Relaxed structures from a DFT study of interstitial Cu at the Zn core of the 30° Shockley partial in ZnSe (F-43m)

They can include metastable forms and reference structures, such as a clean host or a free molecule. Learned potentials proposed many of the starting structures, and made any amorphous part.

The defect in the dipole's cell (CuSe288Zn288, charge +1), relaxed in r2SCAN:
577
Lattice="21.4935 -19.6491 0.9503 20.2659 19.6491 -1.1305 0 0 16.0278" pbc="T T T"
Se 11.008 9.365 -0.534
Zn 27.237 10.271 -0.521
Se 27.236 12.694 -0.485
Se 15.69 6.107 -0.376
Zn 24.951 6.986 -0.403
Se 17.988 9.382 -0.378
Se 24.937 9.419 -0.428
Zn 13.333 10.16 -0.438
Zn 20.301 10.209 -0.375
Se 13.36 12.643 -0.439
Se 20.314 12.661 -0.358
Zn 15.694 13.449 -0.368
Zn 22.632 13.501 -0.388
Zn 22.714 3.694 -0.252
Se 22.664 6.135 -0.343
Zn 17.999 6.923 -0.341
Se 22.664 15.947 -0.322
Zn 18.081 16.755 -0.278
Se 20.438 2.853 -0.237
Zn 20.608 0.407 -0.074
Se 25.243 -0.431 -0.043
Zn 13.693 0.386 -0.029
Zn 27.464 0.475 -0.014
Se 16.165 -3.693 0.148
Se 23.116 -3.689 0.104
Zn 18.448 -2.867 0.089
Zn 25.415 -2.889 0.146
Se 13.919 -6.966 0.328
Se 27.854 -6.96 0.257
Zn 30.189 -6.264 0.327
Se 30.196 -3.633 0.256
Zn 11.545 -2.864 0.288
Zn 9.291 -6.142 0.54
Zn 32.61 -3.014 0.55
Se 9.272 -3.729 0.613
Se 37.231 -3.729 0.65
Zn 4.725 -2.851 0.745
Se 32.656 -0.463 0.71
Se 39.676 -0.43 0.798
Zn 37.411 0.428 0.829
Se 4.802 -0.403 0.852
Zn 2.539 0.426 0.948
Zn 9.389 0.274 1.05
Se 37.577 2.867 1.049
Zn 5.123 3.668 1.192
Zn 33.087 3.812 1.174
Se 33.068 6.218 1.265
Zn 30.69 0.743 1.416
Se 9.817 2.757 1.367
Zn 7.517 6.88 1.402
Se 30.753 3.077 1.47
Se 12.166 6.037 1.538
Zn 28.406 7.046 1.462
Se 28.407 9.462 1.47
Zn 26.085 13.516 1.532
Zn 12.172 3.525 1.593
Se 26.131 6.164 1.594
Zn 14.479 6.872 1.615
Se 14.494 9.353 1.573
Se 21.466 9.396 1.627
Zn 16.814 10.174 1.623
Zn 23.771 10.234 1.583
Se 16.839 12.642 1.636
Se 23.773 12.673 1.606
Se 16.956 2.847 1.73
Zn 26.151 3.735 1.677
Se 19.186 6.12 1.669
Zn 21.485 6.949 1.659
Zn 19.165 13.471 1.651
Se 19.209 15.93 1.717
Zn 21.541 16.776 1.695
Se 23.897 2.858 1.757
Zn 19.247 3.668 1.754
Se 21.784 -0.423 1.947
Zn 17.146 0.397 1.922
Zn 24.052 0.418 1.942
Se 14.881 -0.428 1.975
Se 28.7 -0.402 2.013
Se 24.249 -16.769 2.102
Zn 19.646 -15.943 2.126
Se 19.629 -3.685 2.102
Zn 14.973 -2.87 2.14
Zn 21.922 -2.874 2.095
Se 19.7 -13.494 2.204
Se 26.658 -13.509 2.225
Zn 22.028 -12.676 2.187
Se 22.04 -10.218 2.211
Zn 17.416 -9.387 2.247
Zn 24.362 -9.419 2.231
Se 24.353 -6.951 2.197
Se 17.384 -6.948 2.229
Zn 19.687 -6.134 2.183
Se 26.635 -3.683 2.162
Zn 28.942 -2.904 2.246
Zn 15.128 -12.632 2.285
Se 29.017 -10.272 2.321
Se 15.104 -10.207 2.325
Zn 26.668 -6.165 2.254
Zn 12.75 -6.132 2.333
Se 12.704 -3.716 2.285
Zn 31.339 -9.476 2.408
Se 31.356 -6.969 2.363
Zn 10.459 -9.378 2.478
Se 10.446 -6.961 2.527
Zn 33.7 -6.211 2.51
Se 33.734 -3.716 2.58
Zn 8.133 -2.823 2.627
Se 5.827 -3.707 2.732
Zn 36.092 -2.921 2.654
Se 36.197 -0.441 2.805
Zn 40.856 0.418 2.808
Se 1.371 -0.415 2.941
Zn 6.014 0.365 2.862
Se 8.223 -0.465 2.979
Zn 34.027 0.535 3.03
Zn 36.495 3.734 3.067
Se 6.262 2.838 3.195
Se 34.143 2.934 3.183
Zn 31.91 7.038 3.289
Zn 8.664 3.493 3.384
Se 8.671 6.025 3.408
Zn 29.538 3.855 3.498
Se 29.587 6.253 3.455
Zn 10.987 6.858 3.52
Se 11.005 9.355 3.472
Zn 27.237 10.27 3.486
Se 27.237 12.693 3.521
Se 13.434 2.795 3.636
Se 15.689 6.1 3.628
Zn 24.951 6.984 3.602
Se 17.988 9.379 3.629
Se 24.938 9.418 3.579
Zn 13.329 10.16 3.567
Zn 20.3 10.207 3.632
Se 13.356 12.644 3.569
Se 20.314 12.66 3.65
Zn 15.688 13.452 3.637
Zn 22.631 13.501 3.619
Se 27.329 2.897 3.688
Zn 15.726 3.633 3.707
Se 22.664 6.133 3.665
Zn 17.997 6.919 3.664
Se 22.664 15.947 3.687
Zn 18.078 16.754 3.726
Se 20.439 2.852 3.772
Zn 22.718 3.691 3.753
Se 11.442 -0.511 3.857
Se 18.326 -0.42 3.945
Zn 20.601 0.407 3.936
Se 25.237 -0.429 3.964
Zn 13.651 0.321 3.983
Zn 27.461 0.483 3.989
Se 20.766 -16.779 4.121
Zn 23.107 -15.952 4.108
Se 23.118 -3.688 4.11
Zn 18.441 -2.866 4.096
Zn 25.418 -2.888 4.148
Se 23.169 -13.493 4.187
Zn 18.571 -12.66 4.216
Zn 25.505 -12.694 4.222
Se 18.568 -10.216 4.245
Se 25.525 -10.223 4.239
Zn 20.884 -9.403 4.216
Se 20.861 -6.95 4.189
Zn 16.211 -6.124 4.233
Zn 23.17 -6.148 4.194
Se 16.155 -3.687 4.153
Se 16.247 -13.482 4.279
Zn 13.944 -9.384 4.337
Zn 27.855 -9.443 4.308
Se 13.915 -6.958 4.331
Se 27.859 -6.955 4.264
Zn 30.177 -6.156 4.346
Se 30.199 -3.643 4.258
Zn 11.562 -2.843 4.326
Se 11.627 -10.194 4.464
Zn 9.287 -6.127 4.551
Se 9.271 -3.721 4.61
Zn 32.548 -2.94 4.578
Se 37.227 -3.725 4.654
Zn 4.725 -2.852 4.755
Se 39.674 -0.431 4.795
Zn 37.404 0.413 4.84
Se 4.801 -0.404 4.874
Se 32.733 -0.43 4.856
Zn 2.538 0.425 4.958
Se 37.577 2.859 5.055
Zn 5.111 3.673 5.183
Zn 33.074 3.824 5.224
Se 33.064 6.228 5.278
Zn 30.723 0.692 5.419
Se 9.898 2.763 5.439
Zn 7.511 6.895 5.377
Se 30.749 3.048 5.47
Se 12.185 6.081 5.543
Zn 28.406 7.048 5.474
Se 28.407 9.464 5.478
Zn 26.092 13.522 5.537
Zn 12.205 3.596 5.59
Se 26.13 6.168 5.603
Zn 14.5 6.892 5.619
Se 14.501 9.367 5.579
Se 21.468 9.397 5.634
Zn 16.819 10.183 5.628
Zn 23.772 10.239 5.588
Se 16.84 12.649 5.64
Se 23.778 12.679 5.613
Se 16.952 2.847 5.734
Zn 26.15 3.74 5.685
Se 19.185 6.121 5.676
Zn 21.485 6.949 5.665
Zn 19.165 13.474 5.656
Se 19.207 15.932 5.722
Zn 21.537 16.777 5.7
Zn 10.274 0.275 5.767
Se 23.898 2.858 5.766
Zn 19.244 3.668 5.76
Zn 17.147 0.399 5.936
Zn 24.053 0.417 5.949
Se 14.884 -0.431 5.994
Se 21.784 -0.423 5.955
Se 28.713 -0.415 5.976
Se 24.242 -16.769 6.109
Zn 19.645 -15.946 6.132
Se 19.628 -3.685 6.107
Zn 21.922 -2.874 6.099
Se 19.7 -13.496 6.211
Se 26.654 -13.506 6.226
Zn 22.028 -12.677 6.195
Se 22.041 -10.219 6.219
Zn 24.363 -9.419 6.239
Se 24.353 -6.951 6.205
Se 17.384 -6.947 6.233
Zn 19.687 -6.133 6.188
Se 26.637 -3.684 6.166
Zn 14.982 -2.869 6.159
Zn 28.953 -2.91 6.219
Zn 15.127 -12.63 6.297
Se 29.016 -10.264 6.318
Se 15.104 -10.204 6.331
Zn 17.416 -9.386 6.253
Zn 26.669 -6.165 6.256
Zn 12.753 -6.146 6.348
Se 12.716 -3.729 6.303
Zn 31.339 -9.468 6.41
Se 31.354 -6.969 6.358
Zn 10.46 -9.381 6.485
Se 10.447 -6.965 6.531
Zn 33.69 -6.198 6.516
Se 33.733 -3.709 6.575
Zn 8.165 -2.855 6.645
Se 5.842 -3.696 6.739
Zn 36.091 -2.909 6.662
Se 36.226 -0.439 6.83
Zn 40.848 0.418 6.812
Se 1.363 -0.415 6.946
Se 8.213 -0.437 6.904
Zn 5.98 0.44 6.87
Zn 33.992 0.468 6.882
Zn 36.481 3.722 7.072
Se 6.273 2.881 7.192
Se 34.15 2.89 7.185
Zn 31.909 7.043 7.302
Zn 8.672 3.612 7.37
Se 8.665 6.096 7.402
Zn 29.546 3.845 7.489
Se 29.589 6.245 7.461
Zn 11 6.87 7.533
Se 11.009 9.364 7.478
Zn 27.238 10.272 7.495
Se 27.237 12.695 7.53
Se 13.445 2.826 7.641
Se 15.691 6.107 7.637
Zn 24.949 6.991 7.606
Se 17.989 9.382 7.635
Se 24.937 9.423 7.586
Zn 13.331 10.166 7.574
Zn 20.301 10.209 7.638
Se 13.357 12.647 7.571
Zn 15.689 13.453 7.644
Zn 22.632 13.502 7.625
Se 27.334 2.893 7.692
Zn 15.746 3.644 7.72
Se 22.665 6.134 7.672
Zn 18 6.923 7.672
Se 20.314 12.662 7.655
Se 22.664 15.948 7.69
Zn 18.078 16.755 7.734
Se 20.44 2.854 7.779
Zn 22.718 3.691 7.759
Se 11.451 -0.465 7.938
Zn 20.609 0.409 7.944
Zn 27.486 0.472 7.933
Se 18.335 -0.42 7.954
Se 25.251 -0.426 7.97
Zn 13.693 0.386 7.985
Se 20.765 -16.779 8.128
Zn 23.107 -15.952 8.118
Se 23.118 -3.686 8.116
Zn 18.449 -2.867 8.103
Zn 25.419 -2.886 8.143
Se 23.172 -13.493 8.195
Zn 18.568 -12.663 8.222
Zn 25.51 -12.698 8.231
Se 25.528 -10.226 8.246
Zn 20.882 -9.403 8.222
Se 20.86 -6.949 8.195
Zn 16.216 -6.129 8.241
Zn 23.169 -6.147 8.198
Se 16.165 -3.692 8.163
Se 16.246 -13.49 8.284
Se 18.566 -10.217 8.252
Zn 27.86 -9.452 8.316
Zn 13.945 -9.388 8.347
Se 13.92 -6.964 8.343
Se 27.864 -6.96 8.268
Zn 30.184 -6.154 8.341
Se 30.204 -3.641 8.254
Zn 11.545 -2.864 8.302
Se 11.626 -10.191 8.475
Zn 9.291 -6.141 8.554
Se 9.272 -3.728 8.627
Zn 32.556 -2.929 8.577
Se 37.23 -3.727 8.66
Zn 4.725 -2.851 8.758
Se 32.763 -0.426 8.843
Se 39.687 -0.432 8.807
Zn 37.418 0.415 8.849
Se 4.801 -0.403 8.864
Zn 2.537 0.426 8.959
Zn 9.389 0.274 9.063
Se 37.579 2.861 9.061
Zn 5.122 3.668 9.204
Zn 33.091 3.809 9.212
Se 33.068 6.217 9.282
Zn 30.76 0.686 9.421
Se 9.817 2.757 9.381
Zn 7.517 6.88 9.414
Se 30.759 3.043 9.468
Zn 28.413 7.047 9.478
Se 28.409 9.463 9.485
Zn 26.085 13.517 9.546
Zn 12.171 3.525 9.607
Se 12.166 6.036 9.551
Se 26.131 6.178 9.607
Zn 14.479 6.872 9.627
Se 14.495 9.352 9.583
Se 21.466 9.397 9.641
Zn 16.814 10.175 9.635
Zn 23.77 10.236 9.597
Se 16.84 12.642 9.646
Se 23.772 12.674 9.621
Se 16.956 2.847 9.744
Zn 26.148 3.755 9.673
Se 19.186 6.121 9.683
Zn 21.485 6.95 9.672
Zn 19.164 13.472 9.663
Se 19.21 15.93 9.729
Zn 21.541 16.776 9.708
Se 23.904 2.858 9.774
Zn 19.247 3.669 9.767
Zn 17.146 0.398 9.937
Se 14.882 -0.428 9.99
Se 21.794 -0.421 9.966
Se 28.739 -0.427 9.956
Zn 24.063 0.416 9.953
Se 24.248 -16.769 10.115
Zn 19.643 -15.945 10.139
Se 19.632 -3.684 10.116
Zn 21.926 -2.874 10.105
Se 19.7 -13.496 10.218
Se 26.658 -13.51 10.238
Zn 22.027 -12.676 10.201
Se 22.04 -10.218 10.225
Zn 24.362 -9.419 10.243
Se 24.352 -6.951 10.21
Se 17.386 -6.947 10.243
Zn 19.688 -6.133 10.196
Se 26.638 -3.687 10.166
Zn 14.973 -2.869 10.155
Zn 28.956 -2.933 10.213
Zn 15.128 -12.635 10.301
Se 29.018 -10.273 10.333
Se 15.106 -10.208 10.339
Zn 17.417 -9.387 10.261
Zn 26.669 -6.17 10.252
Zn 12.75 -6.131 10.348
Se 12.705 -3.715 10.3
Zn 31.338 -9.47 10.415
Se 31.357 -6.973 10.359
Zn 10.46 -9.376 10.495
Se 10.447 -6.959 10.542
Zn 33.692 -6.201 10.518
Se 33.738 -3.714 10.576
Zn 8.133 -2.823 10.64
Se 5.826 -3.706 10.746
Zn 36.095 -2.91 10.665
Se 36.24 -0.442 10.837
Zn 40.858 0.417 10.822
Zn 34.01 0.471 10.844
Zn 6.012 0.365 10.876
Se 8.222 -0.464 10.993
Se 1.374 -0.416 10.954
Zn 36.482 3.721 11.078
Se 6.26 2.838 11.208
Se 34.152 2.888 11.19
Zn 31.916 7.039 11.304
Zn 8.663 3.492 11.398
Se 8.67 6.025 11.422
Zn 29.581 3.846 11.486
Se 29.596 6.246 11.468
Zn 10.987 6.856 11.532
Se 11.005 9.353 11.48
Zn 27.237 10.271 11.5
Se 27.236 12.693 11.535
Se 13.434 2.795 11.65
Se 15.688 6.1 11.642
Zn 24.95 6.986 11.618
Se 17.987 9.38 11.642
Se 24.937 9.42 11.594
Zn 13.33 10.154 11.577
Zn 20.3 10.208 11.646
Se 13.36 12.636 11.572
Zn 15.691 13.448 11.648
Zn 22.631 13.501 11.633
Zn 27.426 0.556 11.743
Se 27.342 2.946 11.699
Zn 15.725 3.634 11.72
Se 22.664 6.136 11.679
Zn 17.996 6.92 11.677
Se 20.313 12.661 11.663
Se 22.663 15.947 11.701
Zn 18.081 16.755 11.739
Se 20.44 2.854 11.785
Zn 22.717 3.694 11.762
Se 11.441 -0.51 11.871
Zn 20.604 0.409 11.949
Se 18.329 -0.418 11.959
Se 25.27 -0.431 11.992
Zn 13.65 0.321 11.996
Se 20.766 -16.78 12.134
Zn 23.106 -15.953 12.121
Se 23.123 -3.684 12.124
Zn 18.443 -2.865 12.109
Zn 25.429 -2.903 12.145
Se 23.169 -13.494 12.201
Zn 18.569 -12.663 12.229
Zn 25.505 -12.696 12.235
Zn 20.883 -9.403 12.229
Se 20.863 -6.949 12.203
Zn 16.213 -6.124 12.247
Zn 23.171 -6.147 12.204
Se 16.157 -3.686 12.167
Se 30.213 -3.655 12.25
Se 16.247 -13.491 12.292
Se 18.568 -10.218 12.259
Se 25.525 -10.224 12.251
Zn 27.856 -9.447 12.317
Se 13.916 -6.958 12.345
Se 27.861 -6.958 12.271
Zn 30.183 -6.169 12.336
Zn 11.562 -2.842 12.34
Zn 13.945 -9.383 12.351
Se 11.629 -10.193 12.48
Zn 9.286 -6.126 12.565
Se 9.271 -3.72 12.624
Zn 32.568 -2.93 12.57
Se 37.234 -3.731 12.664
Zn 4.724 -2.852 12.77
Se 32.78 -0.429 12.813
Se 39.687 -0.432 12.815
Se 4.801 -0.404 12.889
Zn 37.418 0.414 12.855
Zn 2.538 0.424 12.973
Se 37.581 2.859 13.069
Zn 5.11 3.672 13.197
Zn 33.087 3.803 13.217
Se 33.067 6.212 13.289
Zn 7.511 6.893 13.391
Zn 30.802 0.682 13.491
Se 9.897 2.764 13.453
Se 30.754 3.036 13.486
Zn 28.41 7.045 13.483
Se 28.407 9.461 13.491
Zn 12.205 3.597 13.605
Se 12.184 6.081 13.558
Se 26.132 6.166 13.618
Zn 14.5 6.891 13.633
Se 14.5 9.366 13.592
Se 21.467 9.398 13.648
Zn 16.819 10.181 13.642
Zn 23.772 10.239 13.604
Se 23.778 12.679 13.628
Zn 26.092 13.522 13.552
Se 16.951 2.848 13.747
Zn 26.144 3.74 13.716
Se 19.184 6.122 13.689
Zn 21.483 6.951 13.679
Se 16.841 12.647 13.654
Zn 19.165 13.474 13.671
Se 19.207 15.931 13.738
Zn 21.537 16.777 13.716
Zn 10.273 0.275 13.781
Se 23.896 2.861 13.779
Zn 19.243 3.669 13.773
Zn 17.146 0.4 13.948
Se 14.883 -0.431 14.007
Se 21.795 -0.421 13.965
Zn 24.06 0.428 13.969
Se 24.242 -16.77 14.123
Zn 19.645 -15.946 14.147
Se 19.631 -3.684 14.12
Zn 21.925 -2.873 14.113
Se 28.794 -0.462 14.097
Se 19.701 -13.497 14.225
Se 26.654 -13.506 14.24
Zn 22.028 -12.679 14.209
Se 22.039 -10.221 14.233
Se 24.348 -6.956 14.219
Se 17.385 -6.948 14.247
Zn 19.688 -6.133 14.202
Se 26.619 -3.7 14.184
Zn 28.928 -2.996 14.182
Zn 14.982 -2.869 14.173
Zn 15.127 -12.635 14.305
Se 29.015 -10.264 14.332
Se 15.104 -10.208 14.344
Zn 17.416 -9.388 14.266
Zn 24.361 -9.424 14.25
Zn 26.665 -6.184 14.259
Se 12.716 -3.729 14.317
Zn 31.342 -9.481 14.42
Se 31.363 -6.974 14.359
Zn 12.753 -6.146 14.362
Zn 10.459 -9.382 14.499
Se 10.446 -6.965 14.544
Zn 33.707 -6.22 14.522
Se 33.751 -3.731 14.566
Zn 8.164 -2.855 14.659
Zn 36.109 -2.915 14.672
Se 5.842 -3.696 14.753
Se 36.234 -0.446 14.847
Zn 40.851 0.417 14.832
Zn 34.008 0.462 14.823
Se 8.212 -0.437 14.919
Zn 5.98 0.44 14.885
Se 1.365 -0.415 14.964
Zn 36.483 3.723 15.081
Se 6.273 2.882 15.206
Se 34.153 2.876 15.194
Zn 31.911 7.037 15.308
Zn 8.672 3.612 15.385
Se 8.664 6.096 15.417
Zn 29.548 3.847 15.497
Se 29.589 6.245 15.473
Zn 11 6.868 15.548
Cu 30.582 -1.149 15.612
Se 13.445 2.826 15.655
Se 27.339 2.886 15.709
Zn 15.745 3.644 15.734
Se 11.451 -0.465 15.951
Se 18.334 -0.421 15.964
Se 20.765 -16.779 16.143
Zn 23.107 -15.952 16.133
Se 23.172 -13.493 16.209
Zn 18.568 -12.663 16.235
Zn 25.51 -12.7 16.245
Zn 20.881 -9.404 16.236
Se 20.86 -6.95 16.21
Zn 23.168 -6.15 16.214
Se 16.245 -13.49 16.297
Se 18.566 -10.218 16.265
Se 25.526 -10.227 16.261
Zn 27.858 -9.461 16.332
Zn 16.215 -6.13 16.254
Zn 13.944 -9.39 16.359
Se 11.626 -10.195 16.486
